NbN [I41md], (110) surface, 4.1 Å film
functional: PBEsol
work function Φ: 2.9 eV
experiment: NbN (phase not stated): work function 3.92 eV

Mo3VSe8 [P-6m2], neutral Mo vacancy (site 1 of 2), 36-atom cell
functional: r2SCAN
DOS within ~0.4 eV of EF: 0.320 states/eV per atom
spin polarization near EF: -1.01 %
highest spin magnetic moment among all atomic sites: 1.101 μ_B

Ga2MgSe2Te2 [P1, no. 1], substitutional Al impurity at the Mg site, site fraction 1/5
functional: PET-OMat-S+D3(BJ) (machine-learned potential)
energy of substitution: 1.0 eV

orthorhombic LaYO3 [Pnma]
functional: rSCAN
remark: doubtful: it includes the strain energy of another functional's geometry
formation energy: -3.8 eV/atom

Ba4GeTeIBr [P2/m, no. 10]
functional: r2SCAN
average distance d_avg from I to the 6 nearest atoms: 3.748 Å
average distance d_avg from Br to the 6 nearest atoms: 3.536 Å

In2Bi2Sb2Te9, free-standing 2D crystal
functional: TASK
EA: 4.4 eV

Bi2BaO6 (010) surface [Fddd, no. 70], 8.1 Å thick film
functional: PBEsol
IP: 6.4 eV

NbTi [I4/mmm, no. 139], neutral Ti-on-Nb antisite (site 2 of 2), 32-site supercell, μ_Ti at the Ti-rich limit
functional: MS-PBEl
remark: doubtful: it includes the strain energy of another functional's geometry
E_f: 0.1 eV

In2Ga2STe3 [R3m], (11-20) surface, 4.1 Å film
functional: HSE06
EA: 4.4 eV

MoHfGe (001) surface [Pnma, no. 62], 4.1 Å thick film
functional: PBEsol+DMFT
largest long-lived d-shell local moment in the paramagnetic state: 0.178 μ_B
largest instantaneous d-shell magnetic moment: 1.808 μ_B
effective mass enhancement: 1.084

TiNbGe [P4/nmm]
functional: PET-OMat-S (machine-learned potential)
volume per atom: 17 Å3/atom

monoclinic VNa3F6, substitutional Hf impurity at the vanadium site, site fraction 1/4
functional: r2SCAN
energy of substitution: -2.4 eV